Cs4 Nb1 S3 Sb1 (R3m)
functional: a fit to the RPA's screening (on r2SCAN's bands)
screening wave vector: 1.13 Å⁻¹

Na4 S5 Zn3 (Pnma)
functional: a fit to the RPA's screening (on r2SCAN's bands)
screening wave vector: 1.21 Å⁻¹